Simulation summary

G0W0@r2SCAN, with spin-orbit coupling where it matters, averaged at 300 K, over all directions run on sodium germanate (Na2GeO3) in P2_12_12_1 finished: mean electron mass by G0W0 = 0.397 mₑ
G0W0@r2SCAN, with spin-orbit coupling where it matters, averaged at 300 K, over all directions run on Au2GeO3 in P2_12_12_1 finished: mean electron mass by G0W0 = 1.17 mₑ
G0W0@r2SCAN, with spin-orbit coupling where it matters, averaged at 300 K, over all directions run on Nb6SrO16 in Amm2 finished: mean electron mass by G0W0 = 0.793 mₑ
G0W0@r2SCAN, with spin-orbit coupling where it matters, averaged at 300 K, over all directions run on BaIn4Te7 in Pmn21 finished: mean electron mass by G0W0 = 0.404 mₑ
G0W0@r2SCAN, with spin-orbit coupling where it matters, averaged at 300 K, over all directions run on La10MgTi7O30 in P3 finished: mean electron mass by G0W0 = 3.375 mₑ
G0W0@r2SCAN, with spin-orbit coupling where it matters, averaged at 300 K, over all directions run on tetragonal BaTiO3 in P4mm finished: mean electron mass by G0W0 = 0.72 mₑ
G0W0@r2SCAN, with spin-orbit coupling where it matters, averaged at 300 K, over all directions run on YTa3O9 in P21/m finished: mean electron mass by G0W0 = 1.23 mₑ
G0W0@r2SCAN, with spin-orbit coupling where it matters, averaged at 300 K, over all directions run on B3 beryllium selenide, start: r²SCAN, carriers: electrons finished: mean electron mass by G0W0 = 0.35 mₑ
G0W0@r2SCAN, with spin-orbit coupling where it matters, averaged at 300 K, over all directions run on galena (lead sulfide) in Fm-3m finished: mean electron mass by G0W0 = 0.115 mₑ